{"formula": "CaAg", "sg": "P4/mmm, No. 123", "xc": "PW91", "remark": "doubtful: it includes the strain energy of another functional's geometry", "enthalpy of mixing ΔH_mix with respect to pure Fm-3m calcium and Fm-3m silver [meV/atom]": -336.3}